- MgHg2Se3 (space group Imm2): BEEF-vdW (remark: doubtful: it includes the strain energy of another functional's geometry) ΔEf -0.5 eV per atom
- ZrTiTe3 (space group P21/m): PET-MAD-S 1.6 (machine-learned potential) V/N 27 A^3/atom
- Hf2Zr2S3Se5 (space group P1), neutral S vacancy (VS) (site 3 of 3), 24-atom cell: r²SCAN+D3(BJ) average outward relaxation of the first-neighbor shell around the defect 0.084 Å, largest displacement of a host atom 0.130 Å
- ordered CdS0.2Te0.8 (space group Cm), (010) facet, 6.8 Å film: HSE06 surface energy per unit area 0.3 J m⁻²